DFT results

With r2SCAN, we obtain for orthorhombic iron diselenide (at 4 GPa) a longest distance from Fe to its first shell of neighbours of 2.355 Å and a change in volume of -2.917 %.